{"compound": "orthorhombic MgInBr3", "space_group": "Pnma", "method": "HSE", "calculated min. direct gap [eV]": 3.12, "D_calc [g/cm^3]": 4.12, "decomposition energy (negative if stable) [meV/atom]": 8}
{"compound": "Li2Al2Si3O10", "space_group": "P-1", "method": "HSE", "calculated min. direct gap [eV]": 7.29}
{"compound": "chalcopyrite lithium aluminum telluride", "method": "HSE", "calculated min. direct gap [eV]": 3.13}
{"compound": "hexagonal InCl (indium(I) chloride)", "space_group": "P63/mmc", "method": "HSE", "calculated min. direct gap [eV]": 3.11}
{"compound": "trigonal La2O2Te (lanthanum oxytelluride)", "space_group": "P-3m1", "method": "HSE", "calculated min. direct gap [eV]": 2.17}
{"compound": "monoclinic Na2BeO2 (sodium beryllate)", "space_group": "P21/c", "method": "HSE", "calculated min. direct gap [eV]": 4.54}
{"compound": "cubic zirconium vanadate", "space_group": "Pa-3", "method": "r²SCAN", "calculated min. direct gap [eV]": 3.01, "lab value": "optical gap = 2.05 eV (ceramic, 298 K, UV-vis absorption)"}
{"compound": "cubic BAs", "space_group": "F-43m", "method": "HSE06+D3", "calculated min. direct gap [eV]": 4.15, "D_calc [g/cm^3]": 5.40, "decomposition energy (negative if stable) [meV/atom]": -17, "lab value": "smallest direct gap = 4.12 eV (298 K, ellipsometry), density = 5.22 g/cm³ (zincblende, 300 K)"}
{"compound": "defect chalcopyrite CdAl2Te4", "method": "HSE06+D3", "calculated min. direct gap [eV]": 2.67, "D_calc [g/cm^3]": 5.23, "decomposition energy (negative if stable) [meV/atom]": -25, "lab value": "density = 5.1 g/cm³ (defect chalcopyrite, structure uncertain)"}
{"compound": "TiGeO4", "space_group": "Pnc2", "method": "HSE", "calculated min. direct gap [eV]": 4.43}
{"compound": "CdCrO4", "space_group": "Cmcm", "method": "HSE", "calculated min. direct gap [eV]": 3.50}
{"compound": "Pb3TiO6", "space_group": "R3", "method": "HSE", "calculated min. direct gap [eV]": 2.44}